Simulation summary

formula  system  theory  remark  result
α-cristobalite SiO2 (101) with silanol number αOH = 4.9 nm⁻² (single silanols)  O atom (in Cl3HMoO2; bonded to O and Mo) of the adsorbed product of the step O-MoCl4* + H2O2 → O-MoCl3(OOH)* + HCl (earlier: MoCl5 binds at O-H and loses Cl as HCl), surface concentration Γ = 0.61 nm⁻²  r2SCAN+rVV10  the product may have lower forms  bond length O-O 1.44 Å; bond length O-Mo 1.90 Å; height above the adsorbate-free surface's top heavy atom 2.3 Å
(-111)-oriented monoclinic HfO2 with a hydroxylated surface holding 2.3 terminal OH, 2.3 bridged OH and 2.3 H2O per square nanometre  O atom (bonded to O and 2 Hf of the surface) of adsorbed atomic O, surface concentration Γ = 0.76 nm⁻²  r2SCAN+rVV10  -  bond length O-O (to the surface) 1.48 Å; shortest bond length O-Hf (to the surface) 2.12 Å; longest bond length O-Hf (to the surface) 2.42 Å; height above the adsorbate-free surface's top heavy atom -0.7 Å